Simulation summary

Mo2 P4 Ta1 W1 (Pmm2, #25), (001) biaxial strain, ε$_∥$ = +1.6%, ε$_⊥$ = 0 by GGA-PBE → density of states within about 0.2 eV of the Fermi level 0.398 states/eV per atom, energy relative to the unstrained cell 12.52 meV/atom, mean in-plane stress, positive in tension 8.265 GPa
Co1 O1 Pd1 S1 (R3m, #160), uniaxial strain ε = -1.2% along [0001] by AM05 (remark: doubtful) → density of states within about 0.2 eV of the Fermi level 0.407 states/eV per atom